DFT results

r2SCAN predicts that tetragonal Fe2PtPd (P4/mmm) has a formation energy of -0.24 eV/atom.
HSE06 gives SrZn2F6 (P-31m) a formation energy of -3.03 eV/atom.
r²SCAN+D3(BJ) gives monoclinic ordered SrCaMgSbAs0.5P0.5 (Cm) a formation energy of -1.19 eV/atom.
MACE-MPA-0 (machine-learned potential) gives orthorhombic AuSi (Immm) a formation energy of 0.06 eV/atom.
r2SCAN gives tetragonal La2AsTe (P4/mmm) a formation energy of -1.84 eV/atom.
AM05+SOC predicts that cubic NaAu3SnTe4 (P-43m) (remark: doubtful: it includes the strain energy of another functional's geometry) has a formation energy of 0.01 eV/atom.
WC predicts that LiK2BiF6 (R-3) has a formation energy of -2.77 eV/atom.
GAM predicts that monoclinic GaAl4BAs6 (Cm) has a formation energy of 0.19 eV/atom.
r2SCAN predicts that monoclinic Ag2Sb (C2/c) has a formation energy of 0.12 eV/atom.
TPSS predicts that cubic RhZnSn (F-43m) has a formation energy of -0.28 eV/atom.
WC gives monoclinic PbNbP2O8 (C2/m) a formation energy of -2.16 eV/atom.
PET-OMat-S (machine-learned potential) gives Hf3ZrN4Se2 (Cm) a formation energy of -1.70 eV/atom.
PBEsol predicts that CaMn2Bi2 (P-3m1) (remark: not the ground state) has a formation energy of 0.13 eV/atom.
TM predicts that HgMg3TeSe3 (Amm2) has a formation energy of -0.88 eV/atom.
PBEsol predicts that tetragonal ordered BeSn0.5Si0.5P2 (I-4) has a formation energy of -0.30 eV/atom.
PET-OMat-S (machine-learned potential) predicts that tetragonal Ba5Mg (P4/mmm) has a formation energy of -0.01 eV/atom.
PBEsol predicts that triclinic ordered Sr1.5Ca0.5PbSnO6 (P1) has a formation energy of -2.06 eV/atom.
HSE06 predicts that Nb4W3Mo2 (P-3m1) (remark: doubtful: it includes the strain energy of another functional's geometry) has a formation energy of -0.10 eV/atom.
LDA gives RbMgAsBr6 (P312) a formation energy of -1.39 eV/atom.
r2SCAN predicts that cubic CoNiZnSn (F-43m) (remark: doubtful) has a formation energy of -0.07 eV/atom.
LDA gives monoclinic Mg2Rh (C2/c) a formation energy of -0.33 eV/atom.
PET-MAD-S 1.6 (machine-learned potential) predicts that BaAs3 (C2/m) has a formation energy of -0.79 eV/atom.
MACE-MPA-0 (machine-learned potential) predicts that CoMnCr4Se8 (F-43m) (remark: not the ground state) has a formation energy of -0.45 eV/atom.
BLYP predicts that orthorhombic La2Au (Immm) has a formation energy of -0.45 eV/atom.